First-principles data

We ran r2SCAN + SOC on hole carriers in ordered Ba0.2Sr0.8Te (I4/mmm) and found that its Seebeck coefficient at 300 K (doping 1e+18 per cm³) is 469 μV/K, its Seebeck coefficient at 300 K (doping 1e+19 per cm³) is 275 μV/K, its Seebeck coefficient at 300 K (doping 1e+20 per cm³) is 108 μV/K and its Seebeck coefficient at 300 K (doping 1e+21 per cm³) is 26 μV/K.